| Crystal | Symmetry | Case | Method | Remark | Result |
|---|---|---|---|---|---|
| YHCl2 | #194 | under uniaxial strain of +1% in the [1-100] direction | r2SCAN+D3(BJ) | - | orientationally averaged effective hole mass (harmonic average) 2.055 m0; ΔE vs. the undeformed cell 0.650 meV per atom; longitudinal stress in uniaxial tension (+) or compression (−) 1.057 GPa |
| CdZn4Se3Te2 | #8 | (001) biaxial strain, ε∥ = +1.6%, ε⊥ = 0 | r2SCAN | doubtful | orientationally averaged effective hole mass (harmonic average) 0.273 m0 |